{"formula": "Rh6NiCr3", "sg": "P2_1/m, monoclinic", "xc": "DFT-r2SCAN", "nearest-neighbour Ni–Rh distance [Å]": 2.54, "nearest-neighbour Cr–Rh distance [Å]": 2.61, "nearest-neighbour spacing d(Rh–Rh) [Å]": 2.64}
{"formula": "ZnNaKS2", "sg": "C2/c, monoclinic", "xc": "r2SCAN+rVV10", "nearest-neighbour Zn–S distance [Å]": 2.33, "nearest-neighbour Na–S distance [Å]": 2.67, "nearest-neighbour K–S distance [Å]": 3.14}
{"formula": "RuLa2Si3", "sg": "Fmmm, orthorhombic", "xc": "DFT-r2SCAN", "nearest-neighbour Ru–Si distance [Å]": 2.38, "nearest-neighbour La–Ru distance [Å]": 3.19, "nearest-neighbour La–Si distance [Å]": 3.20}
{"formula": "UCeK2O6", "sg": "Fm-3m, cubic", "xc": "DFT-r2SCAN", "nearest-neighbour U–O distance [Å]": 2.08, "nearest-neighbour Ce–O distance [Å]": 2.24, "nearest-neighbour K–O distance [Å]": 3.06}
{"formula": "Sc4NS3", "sg": "Cmmm, orthorhombic", "xc": "DFT-r2SCAN", "nearest-neighbour Sc–N distance [Å]": 2.26, "nearest-neighbour Sc–S distance [Å]": 2.54}
{"formula": "In2Te5(II)", "sg": "C2/c", "xc": "r2SCAN+rVV10", "nearest-neighbour In–Te distance [Å]": 2.74, "nearest-neighbour spacing d(Te–Te) [Å]": 2.91}
{"formula": "ZnPt2Rh", "sg": "P4/mmm, tetragonal", "xc": "DFT-r2SCAN", "nearest-neighbour spacing d(Pt–Pt) [Å]": 2.71, "nearest-neighbour Rh–Zn distance [Å]": 2.71}
{"formula": "Ac2CeNa3S6", "sg": "C2/m, monoclinic", "xc": "r2SCAN+rVV10", "nearest-neighbour Ce–S distance [Å]": 2.87, "nearest-neighbour Na–S distance [Å]": 2.95, "nearest-neighbour Ac–S distance [Å]": 2.97}